First-principles data

Crystal  Symmetry  Functional  Shear modulus (Hill average) [GPa]  Young's modulus (Hill average) [GPa]  Highest zone-centre vibration of the computed cell [cm⁻¹]  Poisson's ratio (Hill average)  Longitudinal speed of sound in a polycrystal [km/s]  Transverse speed of sound in a polycrystal [km/s]
monoclinic TiP4  C2/c  MACE-MPA-0 (machine-learned potential)  51.14  129.7  406.1  0.268  7.012  3.947